Q: What does PBEsol+DMFT give for C₂CdFeO₆ (R3̄)?
A: The largest lasting moment of a d shell in the paramagnet is 3.858 μB and the largest instantaneous moment of a d shell is 3.877 μB.

Task: estimate the DFT (PBEsol) result for a (110)-oriented surface of AuPt₅ (P4/mmm) (t_film = 9.9 Å).
Answer: surface energy 2.06 J/m²

Q: What does DFT (PBEsol) give for Ta2NbAsP2 (Amm2)?
A: The formation energy is -0.92 eV per atom.

Q: What does BEEF-vdW give for HfS₃TeW (Cm) (remark: doubtful: the cell and its end members may not have kept one structure)?
A: The energy of mixing from WHfTe4 and WHfS4 in the Cm structure is 13.50 meV/atom.

Task: estimate the optB86b-vdW result for a neutral vanadium vacancy in N₄Nb₂TaV (P6̄m2) (32-site supercell, all Δμ = 0 relative to the elemental phases) (remark: doubtful: it includes the strain energy of another functional's geometry).
Answer: formation energy 4.38 eV

Q: What does HSE06 hybrid DFT give for HgMgSTe₃Zn₂ (Pm)?
A: The formation energy is -0.66 eV per atom.

Task: estimate the r2SCAN meta-GGA result for Mg on the Si site in orthorhombic silicon(IV) sulfide (Ibam) (1 of 12 replaced).
Answer: net spin moment of the cell 2 μB and largest spin moment on one atom 0.169 μB

Q: What does vdW-DF3-opt1 give for AsP2S6 (P-31m)?
A: The density of states within about 0.4 eV of the Fermi level is 0.345 states/eV per atom and the energy of mixing from AsS2 and PS2 in the P-3m1 structure is -14.74 meV/atom.

Q: What does r2SCAN+rVV10+SOC give for Bi on the Sn site (site 5 of 5) in Ge₃Si₄Sn₅ (Pm) (1 of 10 replaced) (remark: doubtful: it includes the strain energy of another functional's geometry)?
A: The substitution energy is 0.90 eV.

Q: What does DFT-LDA give for BiO₄Y (P2/c) (remark: doubtful: it includes the strain energy of another functional's geometry)?
A: The formation energy is -2.41 eV per atom.

Q: What does MS-B86bl give for Ga₂IrLaPt (Cmme)?
A: The density of states within about 0.4 eV of the Fermi level is 0.494 states/eV per atom.

Q: What does DFT (PBEsol) give for Ga4AlP3As2 (R3m) (remark: without LO-TO splitting)?
A: The highest zone-center phonon frequency is 422 cm⁻¹.

Task: estimate the r2SCAN+rVV10 result for vanadium on the W site in MoSe₂Te₂W (P3̄m1) (1 of 6 replaced).
Answer: substitution energy -0.54 eV

Task: estimate the r2SCAN+SOC result for a (100)-oriented surface of HgSeTeZn (Pmn2₁) (t_film = 6.4 Å).
Answer: electron affinity 3.91 eV

Task: estimate the HISS result for a neutral Rh vacancy (4-fold site) in AgRh5Se8 (I-4m2) (28-atom cell).
Answer: density of states within about 0.4 eV of the Fermi level 0.344 states/eV per atom

Q: What does DFT (PBEsol) give for a film, in (100) orientation, of InScSr (~7 Å thick, indexed on the ordered crystal's axes, outermost In replaced by Mg)?
A: The density of states within about 0.2 eV of the Fermi level is 1.375 states/eV per atom.